At the PBE, from the Fermi surface level, Be2Pd2Ni in I4/mmm, tetragonal shows a mean plasma frequency of 5.85 eV.